DFT results

## ordered ZnS0.2Te0.8 [#160]
PBEsol results
ρ: 5.519 g/cm³
average distance from each atom to its closest neighbor: 2.533 Å
unit cell dimension a: 4.201 Å
lattice parameter c: 51.34 Å
Zn-site bond length averaged over the 4 nearest neighbours: 2.573 Å

## YSc5N6 [#12]
r2SCAN results
ρ: 4.577 g/cm³
average distance from each atom to its closest neighbor: 2.233 Å
unit cell dimension a: 14.12 Å
b: 3.239 Å
lattice parameter c: 6.484 Å
conventional-cell β: 103.3 degrees

## ZnSnCdO3 [#99]
rev-vdW-DF2 results
ρ: 6.096 g/cm³
average distance from each atom to its closest neighbor: 2.135 Å
unit cell dimension a: 3.955 Å
lattice parameter c: 12.00 Å
Cd-site bond length averaged over the 4 nearest neighbours: 2.246 Å

## TaVO4 [Cmmm]
PBEsol results
ρ: 7.514 g/cm³
average distance from each atom to its closest neighbor: 1.987 Å
unit cell dimension a: 6.556 Å
b: 6.659 Å
lattice parameter c: 2.996 Å
V-site bond length averaged over the 6 nearest neighbours: 1.988 Å

## ThO2 [#141]
r2SCAN results
ρ: 7.385 g/cm³
average distance from each atom to its closest neighbor: 2.303 Å
unit cell dimension a: 4.401 Å
lattice parameter c: 12.26 Å
shortest interatomic distance involving Th: 2.303 Å
observed: ThO2 (Fm-3m): density = 10.01 g/cm³ (bulk density of ceramic product)

## TiHfMgBaO6 [#47]
PBEsol results
ρ: 6.291 g/cm³
average distance from each atom to its closest neighbor: 2.134 Å
unit cell dimension a: 4.009 Å
b: 5.640 Å
lattice parameter c: 5.650 Å
Mg-site bond length averaged over the 12 nearest neighbours: 2.804 Å

## AlInO3 [#167]
PBEsol results
ρ: 6.331 g/cm³
average distance from each atom to its closest neighbor: 1.943 Å
unit cell dimension a: 5.182 Å
lattice parameter c: 12.84 Å
In-site bond length averaged over the 3 nearest neighbours: 2.070 Å

## Ga4Cu4NiIr [#99]
PBEsol results
ρ: 10.15 g/cm³
average distance from each atom to its closest neighbor: 2.535 Å
unit cell dimension a: 3.038 Å
lattice parameter c: 13.89 Å
Ir-site bond length averaged over the 14 nearest neighbours: 2.787 Å